Simulation summary

r²SCAN+U predicts that MnCaF6 (No. 225) has an incompressibility of 64 GPa.
r²SCAN gives the 121Sb Mössbauer parameters of BiTi2Sb (No. 57) a chemical isomer shift of antimony with respect to InSb of 1.43 mm/s, an e²qQ for Sb of 0.85 mm/s, a principal EFG component Vzz at the Sb site of 1.95 ×10²¹ V/m² and a η of the EFG at Sb of 0.98.
r²SCAN predicts that Ga3ZnAg4La2 (No. 115) has a minimum Ag–Ga interatomic distance of 2.53 Å, a minimum Ag–Zn interatomic distance of 2.60 Å and a minimum La–Ga interatomic distance of 3.40 Å.
r²SCAN gives MgIrGa4 (Pmma) a minimum Ir–Ga interatomic distance of 2.40 Å, a distance between nearest gallium atoms of 2.58 Å and a minimum Mg–Ir interatomic distance of 2.64 Å.
r²SCAN gives Zn4FeTi (No. 216) a net magnetic moment μ of 0.1 μB per atom.
r²SCAN gives Y3Zn2Al3 (Cmcm) a Drude plasma frequency of 2.58 eV, an rms band velocity at the Fermi level of 3.53 ×10⁵ m/s, a product of electrical resistivity ρ and carrier mean free path λ of 27.9 ×10⁻¹⁶ Ω m², a minimum plasma frequency of 2.20 eV, a max. plasma freq. of 2.84 eV and a ρλ along the most favorable axis of 23.8 ×10⁻¹⁶ Ω m².
r²SCAN predicts that the 99Ru Mössbauer parameters of Ru6NbTa5 (No. 71) has a site-averaged isomer shift δIS (rel. to Ru metal) of 0.01 mm/s.
r²SCAN gives EuNaAsS4 (No. 40) an average Bader volume per Na atom of 9.8 Å^3, an average Bader volume per Eu atom of 20.4 Å^3, an average Bader volume per As atom of 14.2 Å^3 and an average Bader volume per S atom of 31.0 Å^3.